Simulation summary

According to PBEsol on r2SCAN geometries, interstitial osmium diffusion in Mo3Si [Pm-3n, No. 223] (remark: not checked against measurements; a lower, disordered structure isn't counted) has a 3D migration barrier of 1.21 eV, a solution energy at the highest saddle point, relative to bulk Os of 8.24 eV, an energy of the true interstitial relative to the lowest-energy configuration, in which it occupies a host site of 0.22 eV and an activation energy for migration as a true interstitial, with no stop on a host atom's site of 1.20 eV.
At the PBEsol (partly with r2SCAN force constants) + T-matrix level, yttrium on the aluminum site in sapphire (Al2O3) (charge state q = 0) (remark: not checked against measurements) shows a lowest-lying phonon scattering resonance frequency, phase-shift derived, sharp or broad of 3.7 THz.
At the DFT-HSE06 level, the complex formed by aluminum on the zirconium site and scandium on the hafnium site in ordered Hf0.5Zr0.5O2 [Pc, No. 7] (polar orthorhombic phase, Hf and Zr in alternate (001) planes, charge -1, spin 1/2, about C1 symmetry, nucleus: Zr with 7 O at 2.03 to 2.31 Å, 4.72 Å from the atom with the most spin) (remark: this charge is never the stable one; the isotropic part lacks core polarization) shows a ⁹¹Zr anisotropic hyperfine coupling constant b (A∥ = a + 2b) of -0.69 MHz.
According to r2SCAN (VASP), Sb substituting for Se at the I2 intrinsic stacking fault on (0001) in CdSe [P63mc, No. 186] (q = -1) has a Bader charge of Sb at the site nearest the fault plane of -0.5 e, a closest antimony–cadmium contact at the position nearest the plane of the fault of 2.698 Å, a Sb off-site displacement (site nearest the fault plane) of 0.01 Å, a Bader charge of Sb far from the fault of -0.5 e, a d_min(Sb–Cd) far from the fault of 2.700 Å and a Sb off-site displacement (far from the fault plane) of 0.00 Å.
At the ωB97M-V//r2SCAN+rVV10 level, the ligand transfer F* + AlCl(CH3)2 → Cl* + AlF(CH3)2, which hands Cl to a top Al atom (originally bonded to 5 F) on surface site with coordination number 5 on α-AlF3(01-12) (1.92 nm² supercell) (remark: not checked against measurements; the ligand ends on another atom) shows a reaction energy at infinite separation of both reactants and products of 0.10 eV.
At the level of a mean-field microkinetic model on rev-vdW-DF2 (worse than guessing on published processes), thermal ALD of Ni on Ni(111) from Ni(tmeda)Cl2, then HI, then H2 (doses: 10 Pa for 2 s then 100 Pa for 10 s then 100 Pa for 10 s, with 5 s purges, tmeda: tetramethylethylenediamine) (remark: this model missed its lab check; the model has no sink for the precursor's carbon, so any that stays limits growth; rests on which adsorbates are assumed to crowd each other; by-products leave only because the model's crowding weakens their binding) shows a low-temperature edge of the ALD window for temperatures scanned from 50 to 400 °C of 175 °C.
At the B3LYP-D4/C-PCM level, the first intermediate in the aqueous cleavage of the Ge-Ge bond of Ge(GeH3)(OH)2-GeH3 (a cluster model of germanium) by OH⁻ (1 further explicit water, etchant at 1 mol/L, associative path; at this point: adduct) shows a distance between the central Ge and the leaving Ge of 2.454 Å.
At the HSE06-D3(BJ)//r2SCAN+rVV10 with a ωB97M-V cluster correction level, the reaction N-H* + Ge(OEt)4 → N-Ge(OEt)3* + EtOH (first ligand exchange) on β-Si3N4(0001) terminated with 6.0 NH2 and 6.0 NH groups per nm² (cell area 1.50 nm²) (remark: not checked against measurements) shows an E_ads before reaction (negative = bound) of -0.90 eV, an energy of reaction ΔEr (reactants and products both separated) of -0.56 eV, a ΔE (separated reactants → adsorbed products, before desorption) of -0.91 eV and a gaseous product desorption energy of 0.34 eV.
According to HSE06 ΔSCF on r2SCAN+rVV10 geometries, a Hf atom (in C4H13HfO4; bonded to 4 O, and to 2 O of the surface) of reacted Hf(OMe)4 (turned into C4H13HfO4 (with H from the slab, on O)) on a-SiO2 terminated by OSi(CH3)3 (2.1 nm⁻²) and OH (2.1 nm⁻²) (coverage 0.69 × 10¹⁴ cm⁻²) (remark: not checked against measurements; one small patch, and a learned potential made the glass; the surface is metastable, as it has a lower form; other products may be lower; less sure for a transition metal in a compound) has a shift in Hf 4f7/2 binding energy relative to 4-fold O-coordinated Hf in gaseous tetramethoxyhafnium of -0.75 eV.
According to ωB97M-V/SMD//B3LYP-D4, Si-Cl scission by HF2⁻ (aq., SiH(SiH3)2-Cl cluster for post-halogen-etch Si) (explicit solvation by 3 further H2O, 1 mol dm⁻³ etchant, by an associative mechanism) (remark: this method missed its lab check; no saddle was found, so a constrained structure stands in for it) has a relative free energy of TS2 at 25 °C (Si-Cl cleavage, separated reactants taken as zero) of -8.6 kJ mol⁻¹.
According to r2SCAN+rVV10//rev-vdW-DF2, the surface reaction H2(a) → 2 H(a) on ruthenium (10-15) precovered with 1.8 dmbd molecules per square nanometre (1.69 nm² cell, dmbd: 2,3-dimethylbutadiene) (remark: the same calculation in rev-vdW-DF2 missed its lab check on clean surfaces' barriers; no saddle was found on the path) has an energy of the highest point on the proposed reaction path with respect to the isolated adsorbed products of 0.84 eV and an energy of the highest point on the proposed path relative to the gas-phase reactant of -0.71 eV.
At the DFT-HSE06 level, C on Si's site near the interface of SiO2 on 4H-SiC(1-100) (1.3 Å into the 4H-SiC from interface 2, at a site bonded to 3 C + 1 O) (remark: one site in one model; one charge is only metastable; this method missed its lab check; includes rebonding) shows a mass-weighted displacement ΔQ between charge states 0 and -2 of 5.5 amu^½ Å.